trigonal Zn3SeS2 [P3m1] was studied in MPB, on r²SCAN with the gap of HSE06, where its minimum pitch between two waveguides at 532 nm equals 628 nm.
Within MPB, on r²SCAN with the gap of HSE06, Zn4SeS3 [R3m] is found to have a minimum pitch between two waveguides at 532 nm of 638 nm.
Within MPB, on r²SCAN with the gap of HSE06, HfSnO4 [Cmmm] is found to have a minimum pitch between two waveguides at 532 nm of 926 nm.
orthorhombic Ba2Si5N8 [Pmn2_1] was studied in MPB, on r²SCAN with the gap of HSE06, where its minimum pitch between two waveguides at 532 nm equals 841 nm.
Within MPB, on r²SCAN with the gap of HSE06, cubic BaSrZnWO6 [F-43m] is found to have a minimum pitch between two waveguides at 532 nm of 828 nm.
Within MPB, on r²SCAN with the gap of HSE06, double perovskite Sr2CaWO6 [P2_1/c] is found to have a minimum pitch between two waveguides at 532 nm of 930 nm.
hafnon (hafnium(IV) silicate) was studied in MPB, on r²SCAN with the gap of HSE06, where its minimum pitch between two waveguides at 532 nm equals 1120 nm.
Li4Ca3Si2N6 [C2/m] was studied in MPB, on r²SCAN with the gap of HSE06, where its minimum pitch between two waveguides at 532 nm equals 801 nm.